DFT results

Task: estimate the vdW-DF-cx result for Ta4SeS (space group P4mm).
Answer: magnetization M 0.0 μB/atom

Q: What does r2SCAN meta-GGA give for Sc3As2S (space group Immm)?
A: The magnetization M is 0.0 μB/atom.

Q: What does r2SCAN+U give for SrNiO2 (space group Cmcm)?
A: The magnetization M is 0.0 μB/atom.

Task: estimate the r2SCAN+rVV10 result for MgBe2As2 (space group P-3m1).
Answer: magnetization M 0.0 μB/atom

Q: What does r2SCAN meta-GGA give for BaSr3Ti4O12 (space group P4/mmm)?
A: The magnetization M is 0.0 μB/atom.

Task: estimate the r2SCAN meta-GGA result for Pd3Ge (space group I4/mcm).
Answer: magnetization M 0.0 μB/atom

Task: estimate the HSE06 hybrid DFT result for orthorhombic perovskite calcium hafnate.
Answer: magnetization M 0.0 μB/atom

Q: What does r2SCAN+U give for Li2Ni3F8 (space group C2/m) (remark: the magnetic order is undecided)?
A: The magnetization M is 0.5 μB/atom.

Q: What does r2SCAN meta-GGA give for Sr2Nb2O7 (space group P-1)?
A: The magnetization M is 0.0 μB/atom.

Task: estimate the r2SCAN meta-GGA result for Cd3ZnO4 (space group Pmn21).
Answer: magnetization M 0.0 μB/atom

Q: What does DFT (PBEsol) give for Ac3Bi2Te (space group Immm)?
A: The magnetization M is 0.0 μB/atom.

Task: estimate the r2SCAN meta-GGA result for Mg3RuO6 (space group R-3).
Answer: magnetization M 0.2 μB/atom

Q: What does r2SCAN meta-GGA give for Au4SnO4 (space group P4_2/n)?
A: The magnetization M is 0.0 μB/atom.

Task: estimate the r2SCAN meta-GGA result for TiRu3C (space group Pm-3m).
Answer: magnetization M 0.0 μB/atom

Task: estimate the r2SCAN meta-GGA result for β-mercury sulfide (space group F-43m).
Answer: magnetization M 0.0 μB/atom

Q: What does r2SCAN+rVV10 give for TlIn2GaSe4 (space group I222)?
A: The magnetization M is 0.0 μB/atom.

Task: estimate the r2SCAN+rVV10 result for BaSe2S (space group P2_1).
Answer: magnetization M 0.0 μB/atom

Task: estimate the r2SCAN meta-GGA result for Pr2AgSi3 (space group Imm2) (remark: 4f moments left out).
Answer: magnetization M 0.0 μB/atom

Task: estimate the r2SCAN+rVV10 result for PbCrO4 (lead chromate) (space group Pnma).
Answer: magnetization M 0.0 μB/atom

Task: estimate the r2SCAN+rVV10 result for 3R-indium monoselenide.
Answer: magnetization M 0.0 μB/atom

Task: estimate the r2SCAN meta-GGA result for ZrO2 (zirconia) (space group P-43m).
Answer: magnetization M 0.0 μB/atom

Task: estimate the r2SCAN meta-GGA result for Hg8Pb3 (space group P-1).
Answer: magnetization M 0.0 μB/atom

Q: What does r2SCAN+D4 give for Sc2CI2 (space group R-3m)?
A: The magnetization M is 0.0 μB/atom.

Q: What does HSE06 hybrid DFT give for LaCu3Se3 (space group P-31m)?
A: The magnetization M is 0.0 μB/atom.

Q: What does vdW-DF-cx give for HfSb2 (space group P4/nmm)?
A: The magnetization M is 0.0 μB/atom.

Q: What does r2SCAN+U give for Li5Fe7O12 (space group C2)?
A: The magnetization M is 0.0 μB/atom.

Q: What does r2SCAN+rVV10 give for CdIn2Se2S2 (space group P-42m)?
A: The magnetization M is 0.0 μB/atom.

Task: estimate the r2SCAN meta-GGA result for Sr3In4Al2 (space group Cm).
Answer: magnetization M 0.0 μB/atom

Q: What does r2SCAN meta-GGA give for Sc2GeTe4 (space group C2/m)?
A: The magnetization M is 0.0 μB/atom.

Q: What does r2SCAN meta-GGA give for Sc4NiIr2 (space group R-3m)?
A: The magnetization M is 0.0 μB/atom.

Q: What does revTPSS give for TiMn (space group Pm-3m)?
A: The magnetization M is 0.4 μB/atom.

Task: estimate the r2SCAN meta-GGA result for Sc3MgRu4 (space group Im-3m).
Answer: magnetization M 0.0 μB/atom